Relaxed structures from a DFT study of AlCl3 adsorbed on Al-terminated RuAl(100) precovered with 1.9 tmm per nm²

They can include metastable forms and reference structures, such as a clean host or a free molecule. Learned potentials proposed many of the starting structures, and made any amorphous part.

A slab (Al49C8Cl3H12Ru36), relaxed in rev-vdW-DF2 with the first 48 atoms held:
108
Lattice="10.7907 0 0 -4.1503 9.9606 0 0 0 25" pbc="T T F"
Al 0 0 6
Al 4.15 0.83 6
Al 8.3 1.66 6
Al 1.66 2.49 6
Al 5.81 3.32 6
Al -0.83 4.15 6
Al 3.32 4.98 6
Al 7.471 5.81 6
Al 0.83 6.64 6
Al 4.98 7.471 6
Al -1.66 8.3 6
Al 2.49 9.131 6
Ru 2.075 0.415 7.496
Ru 6.225 1.245 7.496
Ru -0.415 2.075 7.496
Ru 3.735 2.905 7.496
Ru 7.886 3.735 7.496
Ru 1.245 4.565 7.496
Ru 5.395 5.395 7.496
Ru -1.245 6.225 7.496
Ru 2.905 7.056 7.496
Ru 7.055 7.886 7.496
Ru 0.415 8.716 7.496
Ru 4.565 9.546 7.496
Al 0 0 8.993
Al 4.15 0.83 8.993
Al 8.3 1.66 8.993
Al 1.66 2.49 8.993
Al 5.81 3.32 8.993
Al -0.83 4.15 8.993
Al 3.32 4.98 8.993
Al 7.471 5.81 8.993
Al 0.83 6.64 8.993
Al 4.98 7.471 8.993
Al -1.66 8.3 8.993
Al 2.49 9.131 8.993
Ru 2.075 0.415 10.489
Ru 6.225 1.245 10.489
Ru -0.415 2.075 10.489
Ru 3.735 2.905 10.489
Ru 7.886 3.735 10.489
Ru 1.245 4.565 10.489
Ru 5.395 5.395 10.489
Ru -1.245 6.225 10.489
Ru 2.905 7.056 10.489
Ru 7.055 7.886 10.489
Ru 0.415 8.716 10.489
Ru 4.565 9.546 10.489
Al 7.449 5.807 11.939
Al 0.017 0.027 11.99
Al 4.133 0.87 12.047
Al 8.319 1.62 11.967
Al 1.695 2.462 12.042
Al 5.769 3.304 12.001
Al -0.807 4.143 11.96
Al 3.296 4.939 11.991
Al 0.833 6.646 11.953
Al 5.007 7.469 11.958
Al -1.649 8.345 11.993
Al 2.461 9.151 11.979
Ru 7.893 3.687 13.408
Ru -1.247 6.198 13.448
Ru 2.942 7.054 13.424
Ru -0.433 2.113 13.521
Ru 1.214 4.567 13.543
Ru 5.338 5.394 13.509
Ru 7.077 7.903 13.461
Ru 0.411 8.744 13.525
Ru 4.511 9.495 13.504
Ru 6.297 1.256 13.555
Ru 3.759 2.966 13.652
Ru 2.122 0.418 13.999
Al 7.444 5.785 14.644
Al 0.837 6.657 14.698
Al 6.503 9.952 14.739
Al 4.391 0.906 14.924
Al 1.591 2.641 14.929
Al 5.061 7.465 14.921
Al -1.652 8.1 14.877
Al 8.328 1.593 14.96
Al 5.926 3.395 15
Al -0.954 4.176 14.98
Al 3.265 5.089 15.028
Al 2.495 9 14.993
Al 2.252 0.392 16.474
C 6.637 3.664 17.016
C -1.666 4.163 17.004
C 4.925 7.474 17.042
C 2.581 8.251 17.016
C 8.289 1.829 17.069
C 8.016 3.232 17.117
C 3.133 5.768 17.058
C 3.534 7.159 17.125
Cl 4.348 0.797 17.324
H 6.478 4.72 17.28
H -1.921 5.2 17.267
H 1.55 7.982 17.292
H 7.475 1.184 17.418
H 9.277 1.519 17.428
H 2.1 5.576 17.38
H 5.624 6.711 17.403
Cl -2.129 8.323 17.41
H 5.21 8.487 17.35
Cl 1.279 2.101 17.513
H 5.94 3.017 17.568
H -0.775 3.833 17.556
H 3.832 5.09 17.571
H 2.901 9.136 17.584

A slab (Al49C8Cl3H12Ru36), relaxed in rev-vdW-DF2 with the first 48 atoms held:
108
Lattice="10.7907 0 0 -4.1503 9.9606 0 0 0 25" pbc="T T F"
Al 0 0 6
Al 4.15 0.83 6
Al 8.3 1.66 6
Al 1.66 2.49 6
Al 5.81 3.32 6
Al -0.83 4.15 6
Al 3.32 4.98 6
Al 7.471 5.81 6
Al 0.83 6.64 6
Al 4.98 7.471 6
Al -1.66 8.3 6
Al 2.49 9.131 6
Ru 2.075 0.415 7.496
Ru 6.225 1.245 7.496
Ru -0.415 2.075 7.496
Ru 3.735 2.905 7.496
Ru 7.886 3.735 7.496
Ru 1.245 4.565 7.496
Ru 5.395 5.395 7.496
Ru -1.245 6.225 7.496
Ru 2.905 7.056 7.496
Ru 7.055 7.886 7.496
Ru 0.415 8.716 7.496
Ru 4.565 9.546 7.496
Al 0 0 8.993
Al 4.15 0.83 8.993
Al 8.3 1.66 8.993
Al 1.66 2.49 8.993
Al 5.81 3.32 8.993
Al -0.83 4.15 8.993
Al 3.32 4.98 8.993
Al 7.471 5.81 8.993
Al 0.83 6.64 8.993
Al 4.98 7.471 8.993
Al -1.66 8.3 8.993
Al 2.49 9.131 8.993
Ru 2.075 0.415 10.489
Ru 6.225 1.245 10.489
Ru -0.415 2.075 10.489
Ru 3.735 2.905 10.489
Ru 7.886 3.735 10.489
Ru 1.245 4.565 10.489
Ru 5.395 5.395 10.489
Ru -1.245 6.225 10.489
Ru 2.905 7.056 10.489
Ru 7.055 7.886 10.489
Ru 0.415 8.716 10.489
Ru 4.565 9.546 10.489
Al 7.444 5.819 11.944
Al -1.636 8.275 11.949
Al 10.757 0.024 11.98
Al 4.181 0.838 11.973
Al 8.285 1.608 11.995
Al 1.663 2.508 11.964
Al 5.801 3.324 11.973
Al -0.814 4.141 11.96
Al 3.289 4.997 12.018
Al 0.875 6.657 11.996
Al 4.951 7.47 12.019
Al 2.511 9.12 12.033
Ru 2.095 0.381 13.406
Ru 7.892 3.698 13.424
Ru -1.255 6.195 13.45
Ru -0.458 2.099 13.521
Ru 3.79 2.881 13.535
Ru 1.205 4.565 13.534
Ru 5.358 5.384 13.516
Ru 7.102 7.95 13.479
Ru 0.396 8.748 13.515
Ru 6.192 1.301 13.583
Ru 4.601 9.535 13.578
Ru 2.946 7.043 14.011
Al 7.466 5.804 14.648
Al 1.652 2.457 14.678
Al 0.686 6.634 14.78
Al 3.302 4.772 14.919
Al 5.229 7.506 14.907
Al -1.653 8.236 14.921
Al 2.424 9.275 14.854
Al 0.116 0.088 14.975
Al 4.038 0.832 15.013
Al 8.307 1.604 14.959
Al 5.93 3.386 15.023
Al -0.949 4.149 15.007
Al 3.08 7.025 16.496
C 0.83 0.325 16.999
C 3.327 0.749 17.035
C 6.614 3.598 17.042
C -1.668 4.083 17.027
C -1.725 8.397 17.034
C 8.268 1.765 17.082
C 7.998 3.162 17.134
C -1.956 9.807 17.11
H 0.711 1.385 17.268
H 3.098 1.783 17.332
H 6.442 4.645 17.329
H -1.909 5.118 17.313
Cl 5.212 7.421 17.301
H -2.562 7.761 17.349
H 7.465 1.096 17.41
H 9.26 1.445 17.414
Cl 2.933 4.944 17.388
H -0.753 8.049 17.4
H 4.211 0.374 17.569
H 5.927 2.934 17.591
H -0.786 3.734 17.588
H 6.752 9.662 17.552
Cl 2.015 8.514 17.69

A slab (Al48C8H12Ru36), relaxed in rev-vdW-DF2 with the first 48 atoms held:
104
Lattice="10.7907 0 0 -4.1503 9.9606 0 0 0 25" pbc="T T F"
Al 0 0 6
Al 4.15 0.83 6
Al 8.3 1.66 6
Al 1.66 2.49 6
Al 5.81 3.32 6
Al -0.83 4.15 6
Al 3.32 4.98 6
Al 7.471 5.81 6
Al 0.83 6.64 6
Al 4.98 7.471 6
Al -1.66 8.3 6
Al 2.49 9.131 6
Ru 2.075 0.415 7.496
Ru 6.225 1.245 7.496
Ru -0.415 2.075 7.496
Ru 3.735 2.905 7.496
Ru 7.886 3.735 7.496
Ru 1.245 4.565 7.496
Ru 5.395 5.395 7.496
Ru -1.245 6.225 7.496
Ru 2.905 7.056 7.496
Ru 7.055 7.886 7.496
Ru 0.415 8.716 7.496
Ru 4.565 9.546 7.496
Al 0 0 8.993
Al 4.15 0.83 8.993
Al 8.3 1.66 8.993
Al 1.66 2.49 8.993
Al 5.81 3.32 8.993
Al -0.83 4.15 8.993
Al 3.32 4.98 8.993
Al 7.471 5.81 8.993
Al 0.83 6.64 8.993
Al 4.98 7.471 8.993
Al -1.66 8.3 8.993
Al 2.49 9.131 8.993
Ru 2.075 0.415 10.489
Ru 6.225 1.245 10.489
Ru -0.415 2.075 10.489
Ru 3.735 2.905 10.489
Ru 7.886 3.735 10.489
Ru 1.245 4.565 10.489
Ru 5.395 5.395 10.489
Ru -1.245 6.225 10.489
Ru 2.905 7.056 10.489
Ru 7.055 7.886 10.489
Ru 0.415 8.716 10.489
Ru 4.565 9.546 10.489
Al 10.774 0.019 11.986
Al 4.171 0.846 11.99
Al 8.284 1.618 12.002
Al 1.665 2.507 11.981
Al 5.8 3.307 11.984
Al -0.814 4.138 11.976
Al 3.296 4.962 11.979
Al 7.463 5.825 11.956
Al 0.836 6.648 11.97
Al 4.985 7.479 11.972
Al -1.651 8.276 11.975
Al 2.501 9.155 11.994
Ru 2.09 0.389 13.442
Ru 7.89 3.703 13.442
Ru 5.38 5.378 13.498
Ru -1.236 6.196 13.491
Ru 2.911 7.056 13.508
Ru 7.071 7.939 13.526
Ru 0.395 8.749 13.537
Ru 6.188 1.279 13.607
Ru -0.452 2.086 13.556
Ru 3.787 2.897 13.579
Ru 1.196 4.567 13.56
Ru 4.614 9.547 13.576
Al 1.66 2.474 14.715
Al 7.468 5.813 14.678
Al 3.304 4.968 14.79
Al 0.817 6.662 14.773
Al 5.009 7.456 14.788
Al 2.49 9.141 14.773
Al -1.647 8.223 14.925
Al 0.126 0.066 15.015
Al 4.044 0.821 15.035
Al 8.292 1.606 14.964
Al 5.925 3.377 15.033
Al -0.955 4.141 15.022
C 0.844 0.228 17.055
C 3.351 0.68 17.075
C 8.235 1.751 17.094
C 6.622 3.617 17.059
C -1.652 4.05 17.061
C -1.68 8.33 17.056
C 7.997 3.154 17.162
C -1.93 9.732 17.152
H 6.477 4.674 17.327
H 7.407 1.099 17.398
H 0.703 1.277 17.354
H 9.214 1.4 17.433
H 3.127 1.709 17.39
H -1.865 5.087 17.358
H -2.498 7.669 17.366
H -0.694 7.985 17.386
H 4.24 0.296 17.598
H 5.92 2.979 17.619
H -0.77 3.67 17.599
H 6.785 9.534 17.599
